Simulation summary

* monoclinic C14H4S12 (space group P21), -0.8% uniaxial strain along [100]: HSE06+D3 unit cell dimension a 6.433 Å, unit cell dimension b 18.23 Å, c-axis lattice parameter 9.026 Å, theoretical density 1.851 g/cc, average nearest-neighbor distance ⟨dNN⟩ 1.432 Å, d_min(S–first shell) 1.730 Å
* monoclinic intermetallic Ti2WAl2 (space group C2/m), at 15 GPa: DFT-r2SCAN unit cell dimension a 12.59 Å, unit cell dimension b 4.334 Å, c-axis lattice parameter 2.732 Å, theoretical density 7.586 g/cc, average nearest-neighbor distance ⟨dNN⟩ 2.586 Å, d_min(Ti–first shell) 2.619 Å